formula	symmetry	system	method	remark	result
4H-SiC	-	As interstitial, 4H phase, defects with charge +5, ignoring phonon scattering by free carriers, mean over crystal directions	PBEsol (partly with r²SCAN force constants) + T-matrix and Boltzmann transport	the same calculation in r2SCAN missed its lab check on dopants that give free carriers; the defect's scattering is probably a little low; rough, as it's largely extrapolated to long waves; from a small supercell, whose images affect the defect strongly	lattice thermal conductivity at 300 K (1e21 defects/cm³) 59.5 W/(m K)
AlSb	F-43m	interstitial Si, charge +2, no free-carrier scattering	PBEsol (partly with r²SCAN force constants) + T-matrix and Boltzmann transport	the same calculation in r2SCAN missed its lab check on dopants that give free carriers; the defect's scattering is probably a little low	lattice thermal conductivity at 300 K (1e17 defects/cm³) 40.7 W/(m K); lattice thermal conductivity at 300 K (1e18 defects/cm³) 40.3 W/(m K); lattice thermal conductivity at 300 K (1e19 defects/cm³) 36.5 W/(m K); lattice thermal conductivity at 300 K (1e20 defects/cm³) 23.4 W/(m K); lattice thermal conductivity at 300 K (1e21 defects/cm³) 10.3 W/(m K)
cassiterite (SnO2)	-	Ni interstitial, defect conc. 1E20/cm3, q = +2, 2 unpaired e⁻, excl. free-carrier scattering	HSE06 (partly with r²SCAN force constants) + T-matrix and Boltzmann transport	the same calculation in r2SCAN missed its lab check on dopants that give free carriers; the defect's scattering is probably a little low; leaves out scattering by the defect's spin or reorientation	lattice thermal conductivity at 300 K (perpendicular to c) 28.0 W/(m K); lattice thermal conductivity at 300 K (along c) 43.6 W/(m K)
ZnSe	-	In dopant on a Zn site, defects of charge +1 at 1 × 10²⁰ cm⁻³, no scattering by free electrons or holes	HSE06 (partly with r²SCAN force constants) + T-matrix and Boltzmann transport	the same calculation in r2SCAN missed its lab check on dopants that give free carriers; the defect's scattering is probably a little low	lattice thermal conductivity at 300 K (with only the defect's force-constant change) 16.6 W/(m K)
wurtzite InN	P63mc	Si on In's site, charge +1, no free-carrier scattering, averaged over directions	HSE06 (partly with r²SCAN force constants) + T-matrix and Boltzmann transport	the same calculation in r2SCAN missed its lab check on dopants that give free carriers; the defect's scattering is probably a little low	lattice thermal conductivity at 300 K (1e17 defects/cm³) 132 W/(m K); lattice thermal conductivity at 300 K (1e18 defects/cm³) 129 W/(m K); lattice thermal conductivity at 300 K (1e19 defects/cm³) 111 W/(m K); lattice thermal conductivity at 300 K (1e20 defects/cm³) 66.6 W/(m K); lattice thermal conductivity at 300 K (1e21 defects/cm³) 25.6 W/(m K)
GaAs	-	Sn dopant on an As site, charge state +1, 2 unpaired electrons, free-carrier scattering neglected	HSE06 (partly with r²SCAN force constants) + T-matrix and Boltzmann transport	the same calculation in r2SCAN missed its lab check on dopants that give free carriers; the defect's scattering is probably a little low; leaves out scattering by the defect's spin or reorientation; rough, as its electronic state depends on the k-points	lattice thermal conductivity at 300 K (1e17 defects/cm³) 46.1 W/(m K); lattice thermal conductivity at 300 K (1e18 defects/cm³) 45.5 W/(m K); lattice thermal conductivity at 300 K (1e19 defects/cm³) 40.6 W/(m K); lattice thermal conductivity at 300 K (1e20 defects/cm³) 25.4 W/(m K); lattice thermal conductivity at 300 K (1e21 defects/cm³) 10.3 W/(m K)
ZnInGaO4	R3m	Mn dopant on a Zn site, ordered configuration, +3 charge state, 2 unpaired spins, carrier scattering excluded, defect density 1e20 cm⁻³	r²SCAN + T-matrix and Boltzmann transport	this method missed its lab check on dopants that give free carriers; the defect's scattering is probably a little low; leaves out scattering by the defect's spin or reorientation; the real, disordered material conducts heat much less well	lattice thermal conductivity at 300 K (perpendicular to c) 18.0 W/(m K); lattice thermal conductivity at 300 K (along c) 12.1 W/(m K)
ZnO	-	Co dopant on a Zn site, defect conc. 1E20/cm3, q = +1, 4 unpaired e⁻, excl. free-carrier scattering	r²SCAN + T-matrix and Boltzmann transport	this method missed its lab check on dopants that give free carriers; the defect's scattering is probably a little low; leaves out scattering by the defect's spin or reorientation; the change in the bonds probably reaches beyond the atoms calculated	lattice thermal conductivity at 300 K (perpendicular to c) 42.4 W/(m K); lattice thermal conductivity at 300 K (along c) 46.4 W/(m K)
AlN	-	Ni dopant on an Al site, net charge -2, 1 unpaired e⁻, 1E20 defects/cc, free-carrier scattering omitted	r²SCAN + T-matrix and Boltzmann transport	this method missed its lab check on dopants that give free carriers; the defect's scattering is probably a little low; leaves out scattering by the defect's spin or reorientation	lattice thermal conductivity at 300 K (perpendicular to c) 132 W/(m K); lattice thermal conductivity at 300 K (along c) 128 W/(m K)
β-Ga2O3	C2/m	Zn interstitial, defect charge +2, conc. 1E20 cm-3, w/o free-carrier scattering, directional avg.	PBEsol (partly with r²SCAN force constants) + T-matrix and Boltzmann transport	the same calculation in r2SCAN missed its lab check on dopants that give free carriers; the defect's scattering is probably a little low	lattice thermal conductivity at 300 K (with only the defect's force-constant change, as if it had no mass) 12.8 W/(m K)
MgO	-	C interstitial, defects of charge +4 at 1 × 10²⁰ cm⁻³, no scattering by free electrons or holes	PBEsol (partly with r²SCAN force constants) + T-matrix and Boltzmann transport	the same calculation in r2SCAN missed its lab check on dopants that give free carriers; the defect's scattering is probably a little low	lattice thermal conductivity at 300 K (free paths limited by boundaries to 20 nm) 13.2 W/(m K); lattice thermal conductivity at 300 K (free paths limited by boundaries to 100 nm) 18.9 W/(m K); lattice thermal conductivity at 300 K (free paths limited by boundaries to 1000 nm) 24.9 W/(m K)
diamond (C)	-	substitutional Sr dopant, defect conc. 1E20/cm3, q = +1, 3 unpaired e⁻, excl. free-carrier scattering	r²SCAN + T-matrix and Boltzmann transport	this method missed its lab check on dopants that give free carriers; leaves out scattering by the defect's spin or reorientation	lattice thermal conductivity at 300 K (free paths limited by boundaries to 20 nm) 58.5 W/(m K); lattice thermal conductivity at 300 K (free paths limited by boundaries to 100 nm) 146 W/(m K); lattice thermal conductivity at 300 K (free paths limited by boundaries to 1000 nm) 250 W/(m K)
bixbyite In2O3	-	B dopant on an In site, In site with C2 symmetry, +2 charge state, B off-center, free-carrier scattering neglected, defect concentration 1×10²⁰ cm⁻³	HSE06 (partly with r²SCAN force constants) + T-matrix and Boltzmann transport	the same calculation in r2SCAN missed its lab check on dopants that give free carriers; the defect's scattering is probably a little low	lattice thermal conductivity at 300 K (free paths limited by boundaries to 20 nm) 3.09 W/(m K); lattice thermal conductivity at 300 K (free paths limited by boundaries to 100 nm) 4.64 W/(m K); lattice thermal conductivity at 300 K (free paths limited by boundaries to 1000 nm) 7.39 W/(m K)
zinc-blende BP	F-43m	La dopant on a B site, q = +1, spin 1/2, with off-center relaxation of La, defects at 1×10²⁶ m⁻³, phonon-electron scattering omitted	r²SCAN + T-matrix and Boltzmann transport	this method missed its lab check on dopants that give free carriers; leaves out scattering by the defect's spin or reorientation; rough, as its electronic state depends on the k-points; rough, as an atom is too loosely held to be harmonic	lattice thermal conductivity at 300 K (with only the defect's mass change) 131 W/(m K); lattice thermal conductivity at 300 K (with only the defect's force-constant change) 127 W/(m K)
β-Si3N4	-	Au interstitial, defect charge +1, conc. 1E20 cm-3, w/o free-carrier scattering, directional avg.	HSE06 (partly with r²SCAN force constants) + T-matrix and Boltzmann transport	the same calculation in r2SCAN missed its lab check on dopants that give free carriers; the defect's scattering is probably a little low; this method makes the pure crystal's conductivity far too high	lattice thermal conductivity at 300 K (free paths limited by boundaries to 20 nm) 22.9 W/(m K); lattice thermal conductivity at 300 K (free paths limited by boundaries to 100 nm) 53.5 W/(m K); lattice thermal conductivity at 300 K (free paths limited by boundaries to 1000 nm) 92.0 W/(m K)
monoclinic HfO2	P21/c	interstitial Cu, charge +1, no free-carrier scattering, 1e20 defects/cm³, averaged over directions	HSE06 (partly with r²SCAN force constants) + T-matrix and Boltzmann transport	the same calculation in r2SCAN missed its lab check on dopants that give free carriers; the defect's scattering is probably a little low; the host's anharmonic force constants fit less well than usual; rough, as an atom is too loosely held to be harmonic	lattice thermal conductivity at 300 K (with only the defect's force-constant change, as if it had no mass) 11.2 W/(m K)
α-Al2O3	R-3c	V on Al's site, charge +2, no free-carrier scattering, 1e20 defects/cm³, averaged over directions	r²SCAN + T-matrix and Boltzmann transport	this method missed its lab check on dopants that give free carriers; the defect's scattering is probably a little low	lattice thermal conductivity at 300 K (free paths limited by boundaries to 20 nm) 11.1 W/(m K); lattice thermal conductivity at 300 K (free paths limited by boundaries to 100 nm) 18.0 W/(m K); lattice thermal conductivity at 300 K (free paths limited by boundaries to 1000 nm) 26.8 W/(m K)
zinc-blende Ge0.5Si0.5	-	Au interstitial, ordered approximant, net defect charge +1 e, e-ph scattering omitted	HSE06 (partly with r²SCAN force constants) + T-matrix and Boltzmann transport	the same calculation in r2SCAN missed its lab check on dopants that give free carriers; may not be converged in the phonon mesh; the real, disordered material conducts heat much less well; rough, as an atom is too loosely held to be harmonic	lattice thermal conductivity at 300 K (1e17 defects/cm³) 130 W/(m K); lattice thermal conductivity at 300 K (1e18 defects/cm³) 116 W/(m K); lattice thermal conductivity at 300 K (1e19 defects/cm³) 76.8 W/(m K); lattice thermal conductivity at 300 K (1e20 defects/cm³) 29.1 W/(m K)
InP	-	Na interstitial, defects of charge +1 at 1 × 10²⁰ cm⁻³, no scattering by free electrons or holes	HSE06 (partly with r²SCAN force constants) + T-matrix and Boltzmann transport	the same calculation in r2SCAN missed its lab check on dopants that give free carriers; the defect's scattering is probably a little low	lattice thermal conductivity at 300 K (with only the defect's force-constant change, as if it had no mass) 40.6 W/(m K)
wurtzite BeO	P63mc	As interstitial, defect charge +3, conc. 1E20 cm-3, w/o free-carrier scattering, directional avg.	HSE06 (partly with r²SCAN force constants) + T-matrix and Boltzmann transport	the same calculation in r2SCAN missed its lab check on dopants that give free carriers; the defect's scattering is probably a little low	lattice thermal conductivity at 300 K (free paths limited by boundaries to 20 nm) 32.7 W/(m K); lattice thermal conductivity at 300 K (free paths limited by boundaries to 100 nm) 54.5 W/(m K); lattice thermal conductivity at 300 K (free paths limited by boundaries to 1000 nm) 74.6 W/(m K)
argutite (GeO2)	-	Mg interstitial, defect charge +2, conc. 1E20 cm-3, w/o free-carrier scattering, directional avg.	HSE06 (partly with r²SCAN force constants) + T-matrix and Boltzmann transport	the same calculation in r2SCAN missed its lab check on dopants that give free carriers; the defect's scattering is probably a little low	lattice thermal conductivity at 300 K (with only the defect's force-constant change, as if it had no mass) 33.6 W/(m K)